Simulation summary

At the detailed balance with unit sticking on r²SCAN+rVV10//rev-vdW-DF2 level, SiH3F/NiSi(111) with mixed Ni/Si termination (remark: the same calculation in rev-vdW-DF2 missed its lab check on binding energies) shows a log10 of the thermal desorption rate constant k_des in s⁻¹ at 200 °C of 11.8, a log10 of the thermal desorption rate constant k_des in s⁻¹ at 300 °C of 12.2 and a log10 of the thermal desorption rate constant k_des in s⁻¹ at 400 °C of 12.5.
According to detailed balance with unit sticking on rev-vdW-DF2, surface-bound CH3I on silicon-terminated tetragonal MoSi2(112) (remark: this method missed its lab check on binding energies) has a log10 of the thermal desorption rate constant k_des in s⁻¹ at 200 °C of 9.8, a log10 of the thermal desorption rate constant k_des in s⁻¹ at 300 °C of 10.6 and a log10 of the thermal desorption rate constant k_des in s⁻¹ at 400 °C of 11.1.
According to detailed balance with unit sticking on optB88-vdW//rev-vdW-DF2, TaCl4 on the Si-terminated (10-12) surface of TaSi2 (remark: the same calculation in rev-vdW-DF2 missed its lab check on binding energies; some starts fell apart, so it may be short-lived) has a log10 of the thermal desorption rate constant k_des in s⁻¹ at 200 °C of -6.3, a log10 of the thermal desorption rate constant k_des in s⁻¹ at 300 °C of -2.1 and a log10 of the thermal desorption rate constant k_des in s⁻¹ at 400 °C of 0.9.
According to detailed balance with unit sticking on rev-vdW-DF2, CH3Cl* on Si-terminated PtSi(011) (setting with b < a < c) (remark: this method missed its lab check on binding energies) has a log10 of the thermal desorption rate constant k_des in s⁻¹ at 200 °C of 11.6, a log10 of the thermal desorption rate constant k_des in s⁻¹ at 300 °C of 12.0 and a log10 of the thermal desorption rate constant k_des in s⁻¹ at 400 °C of 12.3.
According to detailed balance with unit sticking on r²SCAN+rVV10//rev-vdW-DF2, SiCl3OH on the Si-terminated (110) surface of Mo5Si3 (remark: the same calculation in rev-vdW-DF2 missed its lab check on binding energies) has a log10 of the thermal desorption rate constant k_des in s⁻¹ at 200 °C of 12.0, a log10 of the thermal desorption rate constant k_des in s⁻¹ at 300 °C of 12.8 and a log10 of the thermal desorption rate constant k_des in s⁻¹ at 400 °C of 13.3.
At the detailed balance with unit sticking on rev-vdW-DF2 level, BCl3(ads) on Ni(111) (remark: this method missed its lab check on binding energies) shows a log10 of the thermal desorption rate constant k_des in s⁻¹ at 200 °C of 4.5, a log10 of the thermal desorption rate constant k_des in s⁻¹ at 300 °C of 6.5 and a log10 of the thermal desorption rate constant k_des in s⁻¹ at 400 °C of 7.8.
At the detailed balance with unit sticking on r²SCAN+rVV10//rev-vdW-DF2 level, CH3CH2I(ads) on Ir(111) (remark: the same calculation in rev-vdW-DF2 missed its lab check on binding energies) shows a log10 of the thermal desorption rate constant k_des in s⁻¹ at 200 °C of 1.7, a log10 of the thermal desorption rate constant k_des in s⁻¹ at 300 °C of 4.2 and a log10 of the thermal desorption rate constant k_des in s⁻¹ at 400 °C of 5.9.
At the detailed balance with unit sticking on rev-vdW-DF2 level, C2H2 on Si-terminated TiSi(210) (b < c < a setting) (remark: this method missed its lab check on binding energies) shows a log10 of the thermal desorption rate constant k_des in s⁻¹ at 200 °C of -9.7, a log10 of the thermal desorption rate constant k_des in s⁻¹ at 300 °C of -5.0 and a log10 of the thermal desorption rate constant k_des in s⁻¹ at 400 °C of -1.7.
At the detailed balance with unit sticking on rev-vdW-DF2 level, Al(CH3)2Cl adsorbed on Mo(111) (remark: this method missed its lab check on binding energies) shows a log10 of the thermal desorption rate constant k_des in s⁻¹ at 200 °C of -15.9, a log10 of the thermal desorption rate constant k_des in s⁻¹ at 300 °C of -9.9 and a log10 of the thermal desorption rate constant k_des in s⁻¹ at 400 °C of -5.7.
At the detailed balance with unit sticking on optB88-vdW//rev-vdW-DF2 level, N(CH3)3/CoAl(110) with mixed Al/Co termination (remark: the same calculation in rev-vdW-DF2 missed its lab check on binding energies) shows a log10 of the thermal desorption rate constant k_des in s⁻¹ at 200 °C of 6.7, a log10 of the thermal desorption rate constant k_des in s⁻¹ at 300 °C of 8.4 and a log10 of the thermal desorption rate constant k_des in s⁻¹ at 400 °C of 9.5.
According to detailed balance with unit sticking on rev-vdW-DF2, surface-bound CO2 on silicon-terminated tetragonal WSi2(112) (remark: this method missed its lab check on binding energies) has a log10 of the thermal desorption rate constant k_des in s⁻¹ at 200 °C of 6.4, a log10 of the thermal desorption rate constant k_des in s⁻¹ at 300 °C of 8.2 and a log10 of the thermal desorption rate constant k_des in s⁻¹ at 400 °C of 9.4.
According to detailed balance with unit sticking on RPBE//rev-vdW-DF2, (CH3)2NNH2 adsorbed on W(110) (remark: the same calculation in rev-vdW-DF2 missed its lab check on binding energies) has a log10 of the thermal desorption rate constant k_des in s⁻¹ at 200 °C of 11.2, a log10 of the thermal desorption rate constant k_des in s⁻¹ at 300 °C of 12.3 and a log10 of the thermal desorption rate constant k_des in s⁻¹ at 400 °C of 13.1.
At the detailed balance with unit sticking on r²SCAN+rVV10//rev-vdW-DF2 level, SiHBr3 adsorbed on the (131) surface of C54-phase TiSi2 with mixed Si/Ti termination (lattice parameters a < b < c) (remark: the same calculation in rev-vdW-DF2 missed its lab check on binding energies; some starts fell apart, so it may be short-lived) shows a log10 of the thermal desorption rate constant k_des in s⁻¹ at 200 °C of 4.1, a log10 of the thermal desorption rate constant k_des in s⁻¹ at 300 °C of 6.2 and a log10 of the thermal desorption rate constant k_des in s⁻¹ at 400 °C of 7.6.
According to detailed balance with unit sticking on optB88-vdW//rev-vdW-DF2, CH3C(CH2)CH3 on the Si-terminated (110) surface of Mo3Si (remark: the same calculation in rev-vdW-DF2 missed its lab check on binding energies) has a log10 of the thermal desorption rate constant k_des in s⁻¹ at 200 °C of 9.9, a log10 of the thermal desorption rate constant k_des in s⁻¹ at 300 °C of 10.9 and a log10 of the thermal desorption rate constant k_des in s⁻¹ at 400 °C of 11.6.
According to detailed balance with unit sticking on optB88-vdW//rev-vdW-DF2, adsorbed SiH3F on the Ni-terminated (100) surface of δ-Ni2Si (axis convention b < a < c) (remark: the same calculation in rev-vdW-DF2 missed its lab check on binding energies) has a log10 of the thermal desorption rate constant k_des in s⁻¹ at 200 °C of -0.8, a log10 of the thermal desorption rate constant k_des in s⁻¹ at 300 °C of 2.1 and a log10 of the thermal desorption rate constant k_des in s⁻¹ at 400 °C of 4.2.
At the detailed balance with unit sticking on optB88-vdW//rev-vdW-DF2 level, EtCpH on Ru(0001) (EtCpH: 1-ethylcyclopentadiene) (remark: the same calculation in rev-vdW-DF2 missed its lab check on binding energies) shows a log10 of the thermal desorption rate constant k_des in s⁻¹ at 200 °C of -6.0, a log10 of the thermal desorption rate constant k_des in s⁻¹ at 300 °C of -1.7 and a log10 of the thermal desorption rate constant k_des in s⁻¹ at 400 °C of 1.3.